We ran transition-state theory on rev-vdW-DF2//r²SCAN+rVV10 on the reaction [C6H5N]H* + Al(iBu)3 → [C6H5N]Al(iBu)2* + isobutane (Al(iBu)3 = triisobutylaluminium) at a full inhibitor layer of aniline (bound by aniline → C6H6N* + ½ H2; 5.4 per nm²), less one molecule per cell, on clean (111) facet of Cu (1.48 nm² surface unit cell, gas-phase pressure of 10 Pa) (remark: not checked against measurements; a lower path may exist; from a constrained structure, not a true saddle; the final products' energy is unknown; with estimated vibrations) and found that its log10(net TOF / s⁻¹) at 150 °C, without competing reactions is -35.1, its log10(net TOF / s⁻¹) at 250 °C, without competing reactions is -28.8 and its log10(net TOF / s⁻¹) at 350 °C, without competing reactions is -24.5.
When the reaction O-H* + Ru(tmm)(CO)3 → O-Ru(CO)3(tmm·H)* (Ru(tmm)(CO)3 = tricarbonyl(trimethylenemethane)ruthenium) at a full inhibitor layer of butylphosphonic acid (bound by BuPO3H2 → PC4H10O3* + H*; 2.8 per nm²), less one molecule per cell, on OH-terminated wz-CoO(0001), 5.7 bridge-bonded OH per nm², a model for cobalt's native oxide (1.40 nm² surface unit cell, gas-phase pressure of 10 Pa) is calculated with transition-state theory on optB88-vdW//r²SCAN+rVV10 (remark: not checked against measurements; the product can fall back, so it assumes a further step that takes 1 s; the reference layer relaxed to a lower form; this method nearly closes the oxide's gap; with estimated vibrations), the log10(net TOF / s⁻¹) at 150 °C, without competing reactions is -4.7, the log10(net TOF / s⁻¹) at 250 °C, without competing reactions is -6.2 and the log10(net TOF / s⁻¹) at 350 °C, without competing reactions is -7.4.
When the reaction O-H* + Mo(NtBu)2(NMe2)2 → O-Mo(NtBu)2(NMe2)* + HNMe2 (with further changes of bonds; Mo(NtBu)2(NMe2)2 = bis(tert-butylimido)bis(dimethylamido)molybdenum) on TiN(111), with a full layer of O in the places of the next N, and H on one O in three (1.62 nm² cell, gas at 10 Pa) is calculated with transition-state theory on rev-vdW-DF2//r²SCAN+rVV10 (remark: this method missed its lab check on sticking probabilities; a structure isn't fully relaxed; an upper limit; no saddle was found; other bonds change too), the log10(net TOF / s⁻¹) at 150 °C, without competing reactions is 4.2, the log10(net TOF / s⁻¹) at 250 °C, without competing reactions is 4.1, the log10(net TOF / s⁻¹) at 350 °C, without competing reactions is 4.1 and the log10(net TOF / s⁻¹) at 450 °C, without competing reactions is 4.0.
When the reaction [C9H21NO3Si]H* + Ru(EtCp)2 → [C9H21NO3Si]Ru(EtCp)* + EtCpH (Ru(EtCp)2 = bis(ethylcyclopentadienyl)ruthenium) at a full inhibitor layer of (3-aminopropyl)triethoxysilane (bound by APTES → SiC9H22NO3* + H*; 1.7 per nm²) on a-Si3N4 with 4.3 NH2/nm² and 4.3 NH/nm² (1.16 nm² surface unit cell, gas-phase pressure of 10 Pa) is calculated with transition-state theory on ωB97M-V//r²SCAN+rVV10 (remark: not checked against measurements; a spectator ligand has slipped on or left its metal; an unconfirmed saddle; its edge-sharing tetrahedra may be unusually reactive; one patch of a glass that a learned potential made; the reference layer relaxed to a lower form; the separated products may be too high; the slab has a lower form; with estimated vibrations), the log10(net TOF / s⁻¹) at 150 °C, without competing reactions is -39.8, the log10(net TOF / s⁻¹) at 250 °C, without competing reactions is -32.5 and the log10(net TOF / s⁻¹) at 350 °C, without competing reactions is -27.4.